Calculated properties

Q: What does r²SCAN give for the Ag15Cd4O20 (01-12) surface (R3c, #161)?
A: The surface energy is 0.87 J m⁻².

Q: What does r²SCAN give for the (100) surface of Mg9Zn10SnTe20 (I-4)?
A: The surface energy is 0.53 J m⁻².

Q: What does r²SCAN give for the Co4Ni16OsPt19 (121) surface (I4, #79)?
A: The oxygen adsorption energy calculated with the r²SCAN functional is -0.24 eV, the nitrogen adsorption energy calculated with the r²SCAN functional is -0.91 eV and the r²SCAN adsorption energy difference ΔE_N* − ΔE_O* is -0.67 eV.

Task: estimate the r²SCAN result for the BNbW (311) surface (Fmmm, #69).
Answer: vacuum work function 4.47 eV

Task: estimate the r²SCAN result for Al2FeGaMn2 (C2/m, #12).
Answer: ρ_calc 5.88 g/cm3, formation energy with respect to competing phases 9 meV/atom, atomisation energy per atom 3.79 eV/atom and Fermi-level density of states 0.45 per eV per atom

Q: What does r²SCAN give for Zn3Sn2O7 (Cmc21)?
A: The rigidity modulus is 79 GPa and the modulus of elasticity in tension is 208 GPa.

Q: What does r²SCAN give for Na2PtCuAl4Ge2 (P4mm)?
A: The total magnetic moment per atom is 0.00 μ_B/atom.

Task: estimate the r²SCAN result for the Cs6Cu12Mo2ReS4ScSe12Te8Ti2 (010) surface (C2, #5).
Answer: surface energy 0.31 J m⁻²

Q: What does HSEsol give for CsN2Ta (I-42d, #122)?
A: The total magnetic moment per atom is 0.00 μ_B/atom.

Task: estimate the r²SCAN result for Te2Th (P-3m1, #164).
Answer: high-frequency dielectric constant ε∞ (r2SCAN) 7.59

Task: estimate the r²SCAN result for B2N2SnZr4 (Pmmn, #59).
Answer: formation enthalpy -1.22 eV/atom

Task: estimate the r²SCAN result for Ba4Ge19Zn4 (R3c, #161).
Answer: rigidity modulus 42 GPa and modulus of elasticity in tension 103 GPa
In the lab, Ba4Ge19Zn4 (Pm-3n) shows a Young's modulus of 100 GPa (298 K, resonant ultrasound spectroscopy).